compound & system & method & mean transverse strain [%] \\
\hline
2H-YCuO$_2$ & under uniaxial strain of +0.8% in the [0001] direction & DFT (r2SCAN) & -0.283 \\